1. α-cristobalite SiO2(101) with 2.4 OSiMe3 and 2.4 OH per nm², etch step (*O)Si(CH3)3 + HF(g) → (*O)SiF(CH3)2 + CH4(g) (HF replacing CH3), 1.63 nm² cell: HSE06-D3(BJ)//r²SCAN+rVV10 (remark: r2SCAN+rVV10 missed its lab check on barriers) activation barrier (from the adsorbed state) 1.71 eV, transition-state energy (relative to the separated reactants) 1.37 eV, reverse barrier (from the adsorbed products) 3.20 eV
2. hydroxylated m-ZrO2(-111) with 4.5 bridging OH/nm², reaction O-H* + Si(nPr)(OMe)3 → O-Si(nPr)(OMe)2* + MeOH (Si(nPr)(OMe)3 = trimethoxy(propyl)silane), A = 1.33 nm² per cell: HSE06-D3(BJ)//r²SCAN+rVV10 (remark: r2SCAN+rVV10 missed its lab check on barriers; includes a rearrangement of the surface) activation barrier (from the adsorbed state) 0.53 eV
3. amorphous TiO2 with 4.1 OH per 100 Å² of surface, reaction C4H12NSi* + H2O → C4H13NOSi + H* at a full inhibitor layer of bis(dimethylamino)dimethylsilane (bound by SiMe2(NMe2)2 + H* → SiC4H12N* + C2H7N; 2.0 per nm²), A = 1.46 nm² per cell: r²SCAN+rVV10 (remark: this method missed its lab check on layers' densities and losses; one patch of a glass that a learned potential made) activation barrier (from the adsorbed state) 1.10 eV, transition-state energy (relative to the separated reactants) 0.29 eV, reaction energy (from the separated reactants to the adsorbed products) -0.46 eV, reaction energy (from the separated reactants to the separated products) 1.08 eV, desorption energy of the gaseous product 1.54 eV
4. amorphous Al2O3 with 7.2 OH per 100 Å² of surface, reaction O-H* + SiH4 → O-SiH3* + H2, A = 1.11 nm² per cell: optB88-vdW//r²SCAN+rVV10 (remark: r2SCAN+rVV10 missed its lab check on barriers; a higher saddle may lie on the way; an unconfirmed saddle; includes a surface proton's move; one patch of a glass that a learned potential made; other bonds change too; the slab has a lower form) activation barrier (from the adsorbed state) 0.82 eV